Computed values

Task: estimate the r2SCAN result for BaPt4Cd (space group F-43m) (-1% biaxial strain in the (001) plane).
Answer: D_calc 14.69 g/cc, mean nearest-neighbour distance 2.861 Å, distance from barium to the closest atom in its first coordination shell 3.203 Å, distance from Ba to its farthest first-shell neighbor 3.357 Å and strain component in the direction normal to (001) 1.151 %

Task: estimate the r2SCAN result for tetragonal Li₂HfZn₃ (space group P4/mmm).
Answer: D_calc 6.979 g/cc, mean nearest-neighbour distance 2.681 Å, lattice parameter a 3.044 Å, c 9.976 Å and average distance from the Li site to its 14 nearest neighbors 2.851 Å

Task: estimate the PBEsol result for orthorhombic Au₄BrCl₃ (space group Amm2).
Answer: D_calc 7.357 g/cc, mean nearest-neighbour distance 2.356 Å, lattice parameter a 4.438 Å, cell length b 9.640 Å and average distance from the Au site to its 4 nearest neighbors 2.680 Å

Q: What does PBEsol give for orthorhombic As₂Te₅ (space group Fdd2)?
A: The D_calc is 5.037 g/cc, the mean nearest-neighbour distance is 2.650 Å, the lattice parameter a is 11.63 Å, the cell length b is 25.54 Å and the c is 6.993 Å.